compound  space group  case  method  remark  E_f [eV]
ordered Cd0.5Zn0.5O  P3m1, trigonal  neutral Cd self-interstitial, vs. pure elements, 36 atoms/cell  LDA  doubtful: it includes the strain energy of another functional's geometry  1.52
NaLiAsPN4  I-4, tetragonal  neutral P-on-Li antisite defect, vs. pure elements, 32 atoms/cell  r²SCAN+D4  -  5.75
silver lead oxide Ag5Pb2O6  P-31m, trigonal  neutral vacancy on the O sublattice, vs. pure elements, 26 atoms/cell  SevenNet-l3i5 (machine-learned potential)  -  1.45
Mg4PbP2As2  P4/mmm, tetragonal  neutral Pb-on-As antisite defect (8-fold site), vs. pure elements, 36 atoms/cell  PET-OMAD-S (machine-learned potential)  -  1.82
2H-CuGaO2  P6_3/mmc, hexagonal  neutral Ga-on-Cu antisite defect, vs. pure elements, 32 atoms/cell  LDA  doubtful: it includes the strain energy of another functional's geometry  -0.04
TiMoSe2Te2  P3m1, trigonal  neutral Se-on-Mo antisite defect, vs. pure elements, 24 atoms/cell  r²SCAN+rVV10  doubtful: it includes the strain energy of another functional's geometry  4.37
ordered Hf0.75Zr0.25N  Pm-3m, cubic  neutral Hf-on-Zr antisite defect, vs. pure elements, 32 atoms/cell  PET-MAD-S 1.6 (machine-learned potential)  -  0.09
Ta3NbC3Si  Immm, orthorhombic  neutral vacancy on the C sublattice (next to 2 Nb and 4 Ta), vs. pure elements, 32 atoms/cell  GGA-PBE  -  0.51
Mo-Pt-Al compound Mo6PtAl  Pm-3, cubic  neutral vacancy on the Al sublattice, vs. pure elements, 32 atoms/cell  PET-OMAD-S (machine-learned potential)  -  4.03
Zr-Pd-Ni-Sn compound Zr2PdNiSn2  R3m, rhombohedral  neutral H at an interstitial site, vs. pure elements, 24 atoms/cell  LDA  doubtful: it includes the strain energy of another functional's geometry  0.18
ordered Hf0.5Zr0.5S1.5Te0.5  -  neutral S-on-Te antisite defect in a sheet, vs. pure elements, 36 atoms/cell  LDA  doubtful: it includes the strain energy of another functional's geometry  -1.15
Mg5ZnCdSe7  Imm2  neutral Se vacancy (site 2 of 7), 28-atom cell, from the pure elements  LDA  -  2.80
hexagonal NiTe  -  neutral B at an interstitial site, (0001) biaxial strain ε = +0.5%, 32-atom cell, Te-rich limit  GGA-PBE  doubtful: it includes the strain energy of another functional's geometry  3.12
CsKNiF6  F-43m  neutral F vacancy, 36-atom cell, from the pure elements  GGA-PBEsol  -  2.04
rock-salt NbC  Fm-3m, cubic  neutral vacancy on the C sublattice, niobium-rich, 32 atoms/cell  GGA-PBEsol  -  -1.05
TaMoS3Se  P3m1  neutral Mo vacancy, 24-atom cell, from the pure elements  LDA  doubtful: it includes the strain energy of another functional's geometry  5.90